Simulation summary

Zn5Pd5Mg2 in C2/m | r²SCAN | DOS(EF) 0.27 per eV per atom
GaAu7 in Fm-3m | r²SCAN | DOS(EF) 0.31 per eV per atom